First-principles data

Task: estimate the r²SCAN+U result for FeSbO4 (space group Cmmm).
Answer: average volume per atom 11.1 Å³/atom